Relaxed structures from a DFT study of H2 adsorbed on Al-terminated Al3Ti(110) precovered with 8.6 I per nm²

They can include metastable forms and reference structures, such as a clean host or a free molecule. Learned potentials proposed many of the starting structures, and made any amorphous part.

A slab (Al66H2I12Ti18), relaxed in rev-vdW-DF2 with the first 48 atoms held:
98
Lattice="10.842 0 0 -2.7105 12.9145 0 0 0 27.5" pbc="T T F"
Al 1.355 2.152 6
Al 4.066 2.152 6
Al 6.776 2.152 6
Al 9.487 2.152 6
Al -1.355 6.457 6
Al 1.355 6.457 6
Al 4.066 6.457 6
Al 6.776 6.457 6
Al -1.355 10.762 6
Al 1.355 10.762 6
Al 4.066 10.762 6
Al 6.776 10.762 6
Al 0 0 7.355
Ti 2.711 0 7.355
Al 5.421 0 7.355
Ti 8.132 0 7.355
Ti 0 4.305 7.355
Al 2.71 4.305 7.355
Ti 5.421 4.305 7.355
Al 8.132 4.305 7.355
Al 0 8.61 7.355
Ti 2.711 8.61 7.355
Al 5.421 8.61 7.355
Ti 8.131 8.61 7.355
Al 1.355 2.152 8.71
Al 4.066 2.152 8.71
Al 6.776 2.152 8.71
Al 9.487 2.152 8.71
Al -1.355 6.457 8.71
Al 1.355 6.457 8.71
Al 4.066 6.457 8.71
Al 6.776 6.457 8.71
Al -1.355 10.762 8.71
Al 1.355 10.762 8.71
Al 4.066 10.762 8.71
Al 6.776 10.762 8.71
Ti 0 0 10.066
Al 2.711 0 10.066
Ti 5.421 0 10.066
Al 8.132 0 10.066
Al 0 4.305 10.066
Ti 2.71 4.305 10.066
Al 5.421 4.305 10.066
Ti 8.132 4.305 10.066
Ti 0 8.61 10.066
Al 2.711 8.61 10.066
Ti 5.421 8.61 10.066
Al 8.131 8.61 10.066
Al 9.515 2.124 11.334
Al 1.37 2.128 11.416
Al 4.087 2.108 11.403
Al 6.788 2.137 11.352
Al 4.066 6.398 11.426
Al -1.329 10.787 11.378
Al 1.346 10.756 11.374
Al 4.051 10.794 11.403
Al 6.809 10.802 11.408
Al 1.332 6.441 11.453
Al 6.761 6.504 11.57
Al 9.47 6.477 11.572
Ti 8.163 0.006 12.667
Ti 0.029 4.25 12.736
Ti 5.473 4.205 12.701
Ti 2.729 0.012 12.823
Al 8.181 4.099 12.761
Al -0.005 8.636 12.763
Ti 8.128 8.729 12.815
Al 0.016 0.038 12.898
Al 5.453 0.032 12.89
Al 2.773 4.164 12.901
Ti 2.715 8.592 12.861
Al 5.388 8.723 12.862
Al 6.783 2.052 14.044
Al 9.56 2.124 14.009
Al -1.449 10.783 14.007
Al 1.494 10.786 13.97
Al 1.55 6.3 14.127
Al 4.322 6.443 14.057
Al 4.12 2.149 14.213
Al 1.372 2.169 14.238
Al 6.768 10.909 14.195
Al 4.141 10.955 14.169
Al 6.654 7.982 15.019
Al -1.509 8.009 15.082
I 6.501 5.151 15.194
I -0.652 5.366 15.356
I 1.939 8.616 15.689
I 0.021 11.986 15.83
I 8.243 2.126 16.31
I 3.022 5.417 16.297
I 7.341 11.556 16.643
I 3.669 11.514 16.668
I 4.635 2.046 16.79
I 0.998 2.195 16.838
I 5.62 8.146 17.341
I -1.23 8.369 17.619
H 3.163 3.81 19.596
H 3.184 4.352 20.115

A slab (Al66H2I12Ti18), relaxed in rev-vdW-DF2 with the first 48 atoms held:
98
Lattice="10.842 0 0 -2.7105 12.9145 0 0 0 27.5" pbc="T T F"
Al 1.355 2.152 6
Al 4.066 2.152 6
Al 6.776 2.152 6
Al 9.487 2.152 6
Al -1.355 6.457 6
Al 1.355 6.457 6
Al 4.066 6.457 6
Al 6.776 6.457 6
Al -1.355 10.762 6
Al 1.355 10.762 6
Al 4.066 10.762 6
Al 6.776 10.762 6
Al 0 0 7.355
Ti 2.711 0 7.355
Al 5.421 0 7.355
Ti 8.132 0 7.355
Ti 0 4.305 7.355
Al 2.71 4.305 7.355
Ti 5.421 4.305 7.355
Al 8.132 4.305 7.355
Al 0 8.61 7.355
Ti 2.711 8.61 7.355
Al 5.421 8.61 7.355
Ti 8.131 8.61 7.355
Al 1.355 2.152 8.71
Al 4.066 2.152 8.71
Al 6.776 2.152 8.71
Al 9.487 2.152 8.71
Al -1.355 6.457 8.71
Al 1.355 6.457 8.71
Al 4.066 6.457 8.71
Al 6.776 6.457 8.71
Al -1.355 10.762 8.71
Al 1.355 10.762 8.71
Al 4.066 10.762 8.71
Al 6.776 10.762 8.71
Ti 0 0 10.066
Al 2.711 0 10.066
Ti 5.421 0 10.066
Al 8.132 0 10.066
Al 0 4.305 10.066
Ti 2.71 4.305 10.066
Al 5.421 4.305 10.066
Ti 8.132 4.305 10.066
Ti 0 8.61 10.066
Al 2.711 8.61 10.066
Ti 5.421 8.61 10.066
Al 8.131 8.61 10.066
Al 1.363 2.184 11.422
Al 4.09 2.163 11.363
Al 9.474 2.178 11.403
Al 4 6.402 11.389
Al 6.75 6.431 11.408
Al 9.476 6.428 11.386
Al 1.309 6.451 11.355
Al -1.36 10.723 11.442
Al 1.366 10.786 11.391
Al 4.054 10.77 11.403
Al 6.769 2.171 11.515
Al 6.771 10.79 11.55
Ti 8.054 8.524 12.68
Al 5.427 0.029 12.829
Ti 8.128 0.081 12.798
Ti -0.042 4.342 12.801
Ti 5.361 4.309 12.756
Al 5.324 8.351 12.802
Al -0.062 8.6 12.838
Ti 2.696 8.627 12.81
Al 0.03 0.063 12.879
Al 2.656 4.339 12.89
Al 8.112 4.312 12.853
Ti -0.008 12.907 12.851
Al 3.843 2.131 13.928
Al 1.436 6.583 13.944
Al 9.334 6.652 14.039
Al 1.238 10.71 13.998
Al 4.472 10.845 13.955
Al 9.373 2.208 14.121
Al -1.602 10.695 14.116
Al 1.226 2.268 14.214
Al 6.747 6.193 14.215
Al 4.047 6.362 14.214
Al 6.818 12.093 14.925
Al 7.122 0.821 15.197
I 6.652 9.242 15.154
I 5.571 3.148 15.51
I 2.967 9.582 15.73
I 0.447 12.595 15.727
I 0 5.407 15.77
I -0.756 9.301 16.338
I 8.921 2.604 16.712
I 1.885 2.626 16.784
I 7.338 6.135 16.815
I 3.601 6.211 16.813
I 7.635 12.132 17.344
I 3.673 12.814 17.528
H 5.369 3.817 19.059
H 5.471 3.078 19.163

A slab (Al66H2I12Ti18), relaxed in rev-vdW-DF2 with the first 48 atoms held:
98
Lattice="10.842 0 0 -2.7105 12.9145 0 0 0 27.5" pbc="T T F"
Al 1.355 2.152 6
Al 4.066 2.152 6
Al 6.776 2.152 6
Al 9.487 2.152 6
Al -1.355 6.457 6
Al 1.355 6.457 6
Al 4.066 6.457 6
Al 6.776 6.457 6
Al -1.355 10.762 6
Al 1.355 10.762 6
Al 4.066 10.762 6
Al 6.776 10.762 6
Al 0 0 7.355
Ti 2.711 0 7.355
Al 5.421 0 7.355
Ti 8.132 0 7.355
Ti 0 4.305 7.355
Al 2.71 4.305 7.355
Ti 5.421 4.305 7.355
Al 8.132 4.305 7.355
Al 0 8.61 7.355
Ti 2.711 8.61 7.355
Al 5.421 8.61 7.355
Ti 8.131 8.61 7.355
Al 1.355 2.152 8.71
Al 4.066 2.152 8.71
Al 6.776 2.152 8.71
Al 9.487 2.152 8.71
Al -1.355 6.457 8.71
Al 1.355 6.457 8.71
Al 4.066 6.457 8.71
Al 6.776 6.457 8.71
Al -1.355 10.762 8.71
Al 1.355 10.762 8.71
Al 4.066 10.762 8.71
Al 6.776 10.762 8.71
Ti 0 0 10.066
Al 2.711 0 10.066
Ti 5.421 0 10.066
Al 8.132 0 10.066
Al 0 4.305 10.066
Ti 2.71 4.305 10.066
Al 5.421 4.305 10.066
Ti 8.132 4.305 10.066
Ti 0 8.61 10.066
Al 2.711 8.61 10.066
Ti 5.421 8.61 10.066
Al 8.131 8.61 10.066
Al 1.364 2.183 11.422
Al 4.091 2.163 11.362
Al 9.475 2.177 11.402
Al 1.309 6.45 11.354
Al 4 6.402 11.39
Al 6.749 6.43 11.408
Al 9.476 6.427 11.388
Al -1.36 10.723 11.442
Al 1.365 10.786 11.39
Al 4.054 10.77 11.404
Al 6.77 2.171 11.516
Al 6.772 10.79 11.552
Ti 8.054 8.522 12.68
Al 5.428 0.031 12.83
Ti 8.129 0.08 12.797
Ti -0.041 4.341 12.802
Ti 5.362 4.309 12.757
Al 5.323 8.353 12.801
Al -0.062 8.599 12.837
Ti 2.695 8.627 12.81
Al 0.03 0.062 12.88
Al 2.657 4.339 12.89
Al 8.113 4.313 12.853
Ti -0.008 12.908 12.851
Al 3.844 2.131 13.927
Al 1.437 6.583 13.943
Al 9.334 6.655 14.042
Al 1.239 10.71 13.996
Al 4.468 10.846 13.956
Al 9.374 2.208 14.119
Al -1.602 10.693 14.119
Al 1.227 2.267 14.215
Al 6.747 6.192 14.216
Al 4.048 6.362 14.214
Al 6.816 12.089 14.925
Al 7.122 0.821 15.194
I 6.649 9.239 15.154
I 5.572 3.149 15.511
I 2.963 9.582 15.732
I 0.441 12.591 15.725
I 0.003 5.406 15.77
I -0.76 9.297 16.342
I 8.923 2.603 16.711
I 1.887 2.626 16.785
I 7.341 6.134 16.816
I 3.606 6.212 16.813
I 7.63 12.13 17.345
I 3.669 12.815 17.524
H 5.496 3.805 19.123
H 5.607 3.065 19.202

A slab (Al66H2I12Ti18), relaxed in rev-vdW-DF2 with the first 48 atoms held:
98
Lattice="10.842 0 0 -2.7105 12.9145 0 0 0 27.5" pbc="T T F"
Al 1.355 2.152 6
Al 4.066 2.152 6
Al 6.776 2.152 6
Al 9.487 2.152 6
Al -1.355 6.457 6
Al 1.355 6.457 6
Al 4.066 6.457 6
Al 6.776 6.457 6
Al -1.355 10.762 6
Al 1.355 10.762 6
Al 4.066 10.762 6
Al 6.776 10.762 6
Al 0 0 7.355
Ti 2.711 0 7.355
Al 5.421 0 7.355
Ti 8.132 0 7.355
Ti 0 4.305 7.355
Al 2.71 4.305 7.355
Ti 5.421 4.305 7.355
Al 8.132 4.305 7.355
Al 0 8.61 7.355
Ti 2.711 8.61 7.355
Al 5.421 8.61 7.355
Ti 8.131 8.61 7.355
Al 1.355 2.152 8.71
Al 4.066 2.152 8.71
Al 6.776 2.152 8.71
Al 9.487 2.152 8.71
Al -1.355 6.457 8.71
Al 1.355 6.457 8.71
Al 4.066 6.457 8.71
Al 6.776 6.457 8.71
Al -1.355 10.762 8.71
Al 1.355 10.762 8.71
Al 4.066 10.762 8.71
Al 6.776 10.762 8.71
Ti 0 0 10.066
Al 2.711 0 10.066
Ti 5.421 0 10.066
Al 8.132 0 10.066
Al 0 4.305 10.066
Ti 2.71 4.305 10.066
Al 5.421 4.305 10.066
Ti 8.132 4.305 10.066
Ti 0 8.61 10.066
Al 2.711 8.61 10.066
Ti 5.421 8.61 10.066
Al 8.131 8.61 10.066
Al 9.515 2.124 11.334
Al 1.37 2.128 11.416
Al 4.087 2.108 11.403
Al 6.787 2.137 11.352
Al 4.066 6.398 11.426
Al -1.329 10.787 11.378
Al 1.346 10.756 11.374
Al 4.051 10.794 11.404
Al 6.809 10.802 11.408
Al 1.332 6.441 11.453
Al 6.761 6.504 11.571
Al 9.47 6.477 11.572
Ti 8.162 0.006 12.667
Ti 0.029 4.25 12.736
Ti 5.473 4.205 12.701
Ti 2.729 0.012 12.823
Al 8.18 4.099 12.761
Al -0.006 8.636 12.763
Ti 8.127 8.729 12.815
Al 0.016 0.038 12.898
Al 5.452 0.032 12.89
Al 2.772 4.164 12.901
Ti 2.715 8.591 12.861
Al 5.388 8.723 12.862
Al 6.782 2.052 14.043
Al 9.559 2.123 14.009
Al -1.449 10.783 14.007
Al 1.493 10.786 13.97
Al 1.549 6.299 14.127
Al 4.321 6.442 14.058
Al 4.12 2.149 14.214
Al 1.371 2.169 14.237
Al 6.768 10.909 14.195
Al 4.141 10.955 14.17
Al 6.654 7.982 15.019
Al -1.51 8.009 15.082
I 6.499 5.15 15.195
I -0.653 5.365 15.355
I 1.938 8.616 15.689
I 0.021 11.985 15.83
I 8.241 2.125 16.31
I 3.02 5.416 16.297
I 7.34 11.555 16.643
I 3.668 11.514 16.669
I 4.633 2.046 16.791
I 0.996 2.192 16.836
I 5.62 8.145 17.34
I -1.231 8.368 17.619
H 2.916 3.74 19.579
H 2.991 4.255 20.12

A slab (Al66H2I12Ti18), relaxed in rev-vdW-DF2 with the first 48 atoms held:
98
Lattice="10.842 0 0 -2.7105 12.9145 0 0 0 27.5" pbc="T T F"
Al 1.355 2.152 6
Al 4.066 2.152 6
Al 6.776 2.152 6
Al 9.487 2.152 6
Al -1.355 6.457 6
Al 1.355 6.457 6
Al 4.066 6.457 6
Al 6.776 6.457 6
Al -1.355 10.762 6
Al 1.355 10.762 6
Al 4.066 10.762 6
Al 6.776 10.762 6
Al 0 0 7.355
Ti 2.711 0 7.355
Al 5.421 0 7.355
Ti 8.132 0 7.355
Ti 0 4.305 7.355
Al 2.71 4.305 7.355
Ti 5.421 4.305 7.355
Al 8.132 4.305 7.355
Al 0 8.61 7.355
Ti 2.711 8.61 7.355
Al 5.421 8.61 7.355
Ti 8.131 8.61 7.355
Al 1.355 2.152 8.71
Al 4.066 2.152 8.71
Al 6.776 2.152 8.71
Al 9.487 2.152 8.71
Al -1.355 6.457 8.71
Al 1.355 6.457 8.71
Al 4.066 6.457 8.71
Al 6.776 6.457 8.71
Al -1.355 10.762 8.71
Al 1.355 10.762 8.71
Al 4.066 10.762 8.71
Al 6.776 10.762 8.71
Ti 0 0 10.066
Al 2.711 0 10.066
Ti 5.421 0 10.066
Al 8.132 0 10.066
Al 0 4.305 10.066
Ti 2.71 4.305 10.066
Al 5.421 4.305 10.066
Ti 8.132 4.305 10.066
Ti 0 8.61 10.066
Al 2.711 8.61 10.066
Ti 5.421 8.61 10.066
Al 8.131 8.61 10.066
Al 6.777 6.498 11.332
Al 4.091 2.163 11.443
Al 1.333 6.484 11.418
Al 4.065 6.489 11.415
Al 9.468 6.472 11.371
Al -1.333 10.725 11.42
Al 4.06 10.737 11.373
Al 6.767 10.724 11.418
Al 1.377 10.762 11.373
Al 6.788 2.147 11.524
Al 9.487 2.138 11.472
Al 1.37 2.166 11.452
Ti 5.398 4.348 12.717
Al 8.101 4.427 12.726
Ti 5.427 12.856 12.741
Ti 2.756 0.022 12.84
Ti 2.718 8.603 12.817
Ti 8.129 8.619 12.797
Al 2.747 12.911 12.761
Ti -0.056 4.249 12.866
Al 2.662 4.461 12.918
Al 0.002 8.59 12.916
Al 5.426 8.623 12.914
Al -2.665 12.741 12.903
Al 6.659 6.412 13.916
Al -1.258 6.4 13.969
Al 1.258 10.766 13.96
Al 4.195 10.832 13.979
Al 3.915 2.351 14.124
Al 9.399 1.85 14.18
Al 1.252 2.026 14.235
Al 1.36 6.516 14.243
Al 4.063 6.491 14.224
Al -1.358 10.662 14.246
Al 6.795 10.743 14.248
Al 7.189 0.593 15.148
I 6.132 3.304 15.294
I 3.902 0.129 15.726
I 9.631 4.025 15.775
I 8.092 7.541 15.794
I 2.778 9.608 15.82
I 2.531 3.408 16.291
I -0.003 0.701 16.364
I 4.623 6.539 16.802
I 0.842 6.768 16.831
I -0.826 10.364 16.833
I 6.244 10.372 16.797
I 7.078 0.673 17.728
H 2.696 0.244 19.177
H 3.286 0.67 19.365

A slab (Al66H2I12Ti18), relaxed in rev-vdW-DF2 with the first 48 atoms held:
98
Lattice="10.842 0 0 -2.7105 12.9145 0 0 0 27.5" pbc="T T F"
Al 1.355 2.152 6
Al 4.066 2.152 6
Al 6.776 2.152 6
Al 9.487 2.152 6
Al -1.355 6.457 6
Al 1.355 6.457 6
Al 4.066 6.457 6
Al 6.776 6.457 6
Al -1.355 10.762 6
Al 1.355 10.762 6
Al 4.066 10.762 6
Al 6.776 10.762 6
Al 0 0 7.355
Ti 2.71 0 7.355
Al 5.421 0 7.355
Ti 8.132 0 7.355
Ti 0 4.305 7.355
Al 2.71 4.305 7.355
Ti 5.421 4.305 7.355
Al 8.132 4.305 7.355
Al 0 8.61 7.355
Ti 2.71 8.61 7.355
Al 5.421 8.61 7.355
Ti 8.132 8.61 7.355
Al 1.355 2.152 8.71
Al 4.066 2.152 8.71
Al 6.776 2.152 8.71
Al 9.487 2.152 8.71
Al -1.355 6.457 8.71
Al 1.355 6.457 8.71
Al 4.066 6.457 8.71
Al 6.776 6.457 8.71
Al -1.355 10.762 8.71
Al 1.355 10.762 8.71
Al 4.066 10.762 8.71
Al 6.776 10.762 8.71
Ti 0 0 10.066
Al 2.71 0 10.066
Ti 5.421 0 10.066
Al 8.132 0 10.066
Al 0 4.305 10.066
Ti 2.71 4.305 10.066
Al 5.421 4.305 10.066
Ti 8.132 4.305 10.066
Ti 0 8.61 10.066
Al 2.71 8.61 10.066
Ti 5.421 8.61 10.066
Al 8.132 8.61 10.066
Al -1.344 6.435 11.348
Al 1.368 2.186 11.41
Al 4.088 2.19 11.365
Al 9.467 2.182 11.392
Al 1.328 6.448 11.361
Al 6.776 6.439 11.399
Al 4.045 6.459 11.413
Al -1.346 10.729 11.404
Al 1.353 10.761 11.393
Al 4.093 10.761 11.386
Al 6.774 2.183 11.513
Al 6.797 10.741 11.619
Ti 5.377 4.328 12.746
Al 0.017 8.585 12.739
Ti 2.7 0.004 12.826
Ti 8.135 0.061 12.771
Ti -0.032 4.306 12.785
Ti 8.16 8.549 12.781
Ti 2.71 8.621 12.819
Al 5.435 0.107 12.868
Al -0.008 0.18 12.884
Al 2.677 4.318 12.89
Al 8.102 4.313 12.86
Al 5.414 8.449 12.972
Al 9.397 6.496 13.929
Al 3.854 2.119 13.952
Al 1.448 6.547 13.964
Al 1.512 10.777 14.008
Al -1.671 10.935 13.965
Al 4.237 10.88 14.013
Al 9.371 2.199 14.127
Al 1.246 2.272 14.214
Al 4.074 6.334 14.214
Al 6.755 6.364 14.19
Al 6.69 11.892 14.931
Al 7.131 0.829 15.121
I 5.644 3.198 15.417
I 8.873 8.975 15.663
I 0.12 12.237 15.712
I -0.007 5.391 15.82
I 1.822 8.878 15.879
I 5.346 9.679 16.097
I 1.979 2.543 16.747
I 8.901 2.588 16.727
I 3.631 6.034 16.801
I 7.246 6.154 16.804
I 7.701 12.242 17.313
I 3.414 12.788 17.311
H 5.431 3.74 19.03
H 5.539 2.996 19.07

A slab (Al66I12Ti18), relaxed in rev-vdW-DF2 with the first 48 atoms held:
96
Lattice="10.842 0 0 -2.7105 12.9145 0 0 0 27.5" pbc="T T F"
Al 1.355 2.152 6
Al 4.066 2.152 6
Al 6.776 2.152 6
Al 9.487 2.152 6
Al -1.355 6.457 6
Al 1.355 6.457 6
Al 4.066 6.457 6
Al 6.776 6.457 6
Al -1.355 10.762 6
Al 1.355 10.762 6
Al 4.066 10.762 6
Al 6.776 10.762 6
Al 0 0 7.355
Ti 2.711 0 7.355
Al 5.421 0 7.355
Ti 8.132 0 7.355
Ti 0 4.305 7.355
Al 2.71 4.305 7.355
Ti 5.421 4.305 7.355
Al 8.132 4.305 7.355
Al 0 8.61 7.355
Ti 2.711 8.61 7.355
Al 5.421 8.61 7.355
Ti 8.131 8.61 7.355
Al 1.355 2.152 8.71
Al 4.066 2.152 8.71
Al 6.776 2.152 8.71
Al 9.487 2.152 8.71
Al -1.355 6.457 8.71
Al 1.355 6.457 8.71
Al 4.066 6.457 8.71
Al 6.776 6.457 8.71
Al -1.355 10.762 8.71
Al 1.355 10.762 8.71
Al 4.066 10.762 8.71
Al 6.776 10.762 8.71
Ti 0 0 10.066
Al 2.711 0 10.066
Ti 5.421 0 10.066
Al 8.132 0 10.066
Al 0 4.305 10.066
Ti 2.71 4.305 10.066
Al 5.421 4.305 10.066
Ti 8.132 4.305 10.066
Ti 0 8.61 10.066
Al 2.711 8.61 10.066
Ti 5.421 8.61 10.066
Al 8.131 8.61 10.066
Al 1.364 2.183 11.422
Al 4.091 2.163 11.362
Al 9.475 2.177 11.402
Al 1.309 6.45 11.355
Al 4 6.402 11.389
Al 6.749 6.43 11.409
Al 9.476 6.428 11.387
Al -1.36 10.723 11.442
Al 1.365 10.786 11.39
Al 4.054 10.77 11.404
Al 6.77 2.172 11.516
Al 6.772 10.79 11.552
Ti 8.054 8.523 12.68
Al 5.427 0.032 12.83
Ti 8.129 0.08 12.797
Ti -0.041 4.341 12.802
Ti 5.362 4.309 12.757
Al 5.323 8.353 12.8
Al -0.062 8.599 12.837
Ti 2.695 8.627 12.81
Al 0.03 0.062 12.879
Al 2.657 4.339 12.889
Al 8.113 4.312 12.853
Ti -0.008 12.908 12.852
Al 3.845 2.133 13.927
Al 1.437 6.584 13.944
Al 9.334 6.654 14.04
Al 1.241 10.71 13.996
Al 4.467 10.845 13.956
Al 9.375 2.207 14.118
Al -1.599 10.695 14.12
Al 1.228 2.265 14.214
Al 6.748 6.189 14.22
Al 4.048 6.363 14.212
Al 6.815 12.086 14.923
Al 7.123 0.82 15.195
I 6.648 9.236 15.153
I 5.571 3.147 15.516
I 2.963 9.582 15.734
I 0.437 12.587 15.726
I 0.001 5.403 15.767
I -0.761 9.294 16.341
I 8.925 2.599 16.71
I 1.884 2.623 16.784
I 7.34 6.132 16.82
I 3.602 6.212 16.81
I 7.626 12.125 17.344
I 3.665 12.819 17.524
